Crystal, Theory, Remark, Reaction enthalpy at 298 K [kJ/mol]
gas-phase reaction IrH(CO)4 → IrH(CO)3 + CO, ωB97M(2)//PBE0-D3(BJ), not checked against measurements, 108.7